Simulation summary

crystal  symmetry  system  functional  result
WTiO4  Cmmm  -  PBE  bulk modulus 238 GPa
Na2LiCoF6  P21/c  -  r2SCAN  largest spin moment on one atom 3.240 μB
Mg2ScPO2  I4/mmm  at 16 GPa  LDA  density of states within about 0.2 eV of the Fermi level 0.019 states/eV per atom
In5AlP4As2  #156  -  MACE-MPA-0 (machine-learned potential)  volume 26.5 Å³ per atom